{"compound": "single-atom O adsorbate on the Co(0001) facet", "method": "rev-vdW-DF2", "shortest bond from adsorbate O to surface Co [Å]": 1.85}